First-principles data

DFT-HSE06 run on NaYSTe (Cmmm) finished: enthalpy of formation = -1.71 eV/atom
PET-OMAD-S (machine-learned potential) run on NbTaAs₂ (Imm2) finished: atomic volume = 17.1 Å³/atom